compound  space group  functional  mean electron effective mass [m_e]
BSbO4  I41/amd  r²SCAN  0.30